According to r2SCAN+U shifted to the HSE06 gap, ZrV2O6 (space group No. 8) has a long-wavelength index of refraction of 2.25, an ion-clamped dielectric constant of 5.06, a RI at 589 nm of 2.34, a Δn (long-wavelength limit) of 0.143, a refractive-index anisotropy at 589 nm of 0.173 and an Abbe value of 17.
According to r2SCAN shifted to the HSE06 gap, Ag6Mo10O33 (space group No. 2) has a long-wavelength index of refraction of 2.30, an ion-clamped dielectric constant of 5.31, a RI at 589 nm of 2.41, a Δn (long-wavelength limit) of 0.145, a refractive-index anisotropy at 589 nm of 0.168 and an Abbe value of 15.
According to r2SCAN shifted to the HSE06 gap, K5AlW6O22 (space group C2) has a long-wavelength index of refraction of 1.87, an ion-clamped dielectric constant of 3.48, a RI at 589 nm of 1.90, a Δn (long-wavelength limit) of 0.046, a refractive-index anisotropy at 589 nm of 0.048 and an Abbe value of 33.
According to r2SCAN shifted to the HSE06 gap, Nd(OH)Se (space group P21/m) has a long-wavelength index of refraction of 2.23, an ion-clamped dielectric constant of 4.96, a RI at 589 nm of 2.34, a Δn (long-wavelength limit) of 0.269, a refractive-index anisotropy at 589 nm of 0.338 and an Abbe value of 15.
At the r2SCAN shifted to the HSE06 gap level, ScSnF7 (space group No. 4) shows a long-wavelength index of refraction of 1.50, an ion-clamped dielectric constant of 2.24, a RI at 589 nm of 1.51, a Δn (long-wavelength limit) of 0.020, a refractive-index anisotropy at 589 nm of 0.021 and an Abbe value of 74.
According to r2SCAN+rVV10 shifted to the HSE06 gap, Tl2US2Br4 (space group No. 12) has a long-wavelength index of refraction of 2.26, an ion-clamped dielectric constant of 5.13, a RI at 589 nm of 2.42, a Δn (long-wavelength limit) of 0.212, a refractive-index anisotropy at 589 nm of 0.240 and an absorption threshold for vertical transitions at α = 1 μm⁻¹ of 2.72 eV.
According to r2SCAN+rVV10 shifted to the HSE06 gap, C16H17ClO6 (space group No. 5) has a long-wavelength index of refraction of 1.69, an ion-clamped dielectric constant of 2.86, a RI at 589 nm of 1.72, a Δn (long-wavelength limit) of 0.143, a refractive-index anisotropy at 589 nm of 0.159 and an Abbe value of 30.
According to r2SCAN shifted to the HSE06 gap, Sr2CeN2Cl2 (space group No. 139) has a long-wavelength index of refraction of 2.16, an ion-clamped dielectric constant of 4.69, a RI at 589 nm of 2.28, a Δn (long-wavelength limit) of 0.326, a refractive-index anisotropy at 589 nm of 0.422 and an absorption threshold for vertical transitions at α = 1 μm⁻¹ of 3.02 eV.
At the r2SCAN shifted to the HSE06 gap level, NaBa3NpO6 (space group No. 167) shows a long-wavelength index of refraction of 1.89, an ion-clamped dielectric constant of 3.59, a RI at 589 nm of 1.93, a Δn (long-wavelength limit) of 0.007, a refractive-index anisotropy at 589 nm of 0.008 and an Abbe value of 37.
At the r2SCAN shifted to the HSE06 gap level, Na3Mg2SbS6 (space group No. 12) shows a long-wavelength index of refraction of 2.30, an ion-clamped dielectric constant of 5.28, a RI at 589 nm of 2.54, a Δn (long-wavelength limit) of 0.122, a refractive-index anisotropy at 589 nm of 0.250 and an absorption threshold for vertical transitions at α = 1 μm⁻¹ of 2.25 eV.
At the r2SCAN shifted to the HSE06 gap level, KNbSiO5 (space group No. 15) shows a long-wavelength index of refraction of 1.94, an ion-clamped dielectric constant of 3.77, a RI at 589 nm of 2.00, a Δn (long-wavelength limit) of 0.146, a refractive-index anisotropy at 589 nm of 0.164 and an Abbe value of 23.
According to r2SCAN+rVV10 shifted to the HSE06 gap, C10H7FN2O2 (space group No. 4) has a long-wavelength index of refraction of 1.90, an ion-clamped dielectric constant of 3.60, a RI at 589 nm of 2.04, a Δn (long-wavelength limit) of 0.685, a refractive-index anisotropy at 589 nm of 0.916 and an Abbe value of 6.4.